Calculated properties

RPBE + transition-state theory with r²SCAN vibrations gives a Si vacancy defect (v_Si) in niobium disilicide (space group P6_222, No. 180) (remark: the same calculation in r2SCAN missed its lab check on diffusion in compounds) a log₁₀ of the defect's own diffusivity parallel to c (cm²/s, not multiplied by defect concentration) at 300 °C of -8.8.
HSE06 on r²SCAN geometries predicts that an O atom (bonded to 2 Ga and 1 Zn; 3.30 Å from the defect) at an O vacancy holding one H (charge -1; as H on metal; the missing O was bonded to 2 In, 1 Ga and 1 Zn; nearest metals In at 1.6 Å, In at 2.0 Å, Zn at 2.2 Å, Ga at 3.3 Å and Ga at 3.4 Å) in InGaZnO4 in the amorphous phase (remark: such values missed their lab check; a learned potential made the glass; metals trap two of the electrons, and in HSE06 such forms are almost never as stable as charge +1) has a NQCC C_Q for ¹⁷O of 5.69 MHz.
HSE06 on r²SCAN geometries gives an In atom (bonded to 5 O; 2.85 Å from the defect) at interstitial H (charge +1; as a hydroxyl; nearest metals Zn at 2.5 Å, In at 2.6 Å, In at 2.9 Å, In at 3.1 Å and Ga at 3.2 Å) in amorphous In-Ga-Zn-O (In:Ga:Zn = 4:2:3) (remark: such values missed their lab check, which had only other elements; a learned potential made the glass) an indium-115 quadrupolar coupling C_Q of -104 MHz.
optB88-vdW//rev-vdW-DF2 gives the loss of one H atom from adsorbed CH2CH(CH)O to the Mo(321) surface, leaving CH2CH(C)O* and H* (remark: the same calculation in rev-vdW-DF2 missed its lab check) a forward activation barrier from the adsorbed reactant of 0.40 eV.
ωB97M(2)//PBE0-D3(BJ) predicts that the gas-phase reaction Rh(acac)(C2H4)2 → Rh(C2H4)2 + acac (acac: acetylacetonato) (remark: not checked against measurements) has a bond dissociation enthalpy at 298 K of 390.9 kJ mol⁻¹.
r²SCAN-D4//ωB97X-D3(BJ) gives the gas-phase dissociation W(CO)4(SMe2) → W(CO)3(SMe2) + CO (remark: not checked against measurements) a D_0 of 2.17 eV.
RPBE + harmonic transition-state theory on rescaled rev-vdW-DF2 geometries and vibrations gives inward diffusion of O at the Rh(111) surface (the most weakly bound atom of an adsorbed layer of 10.6 O atoms/nm² (6 per cell), with the others left on the surface, from its most stable site up to 2.15 Å deep to that 2.15 to 4.3 Å deep) (remark: not checked against measurements) a common logarithm of the first-order rate constant (s⁻¹) at 200 °C of -6.3, a common logarithm of the first-order rate constant (s⁻¹) at 300 °C of -2.9 and a common logarithm of the first-order rate constant (s⁻¹) at 400 °C of -0.5.
HSE06 on r²SCAN+rVV10 geometries predicts that O substituting for N at the 180° domain wall on (21-30) in wurtzite AlN (inversion domain boundary (IDB*) stepping via migration of its kinks, kink spacing 2½ cells, -2% biaxial strain normal to the polar axis, q = +1, 81 Å² of wall per defect) (remark: not checked against measurements) has a domain-wall propagation barrier in the absence of the defect, at equal wall area of 1.235 eV.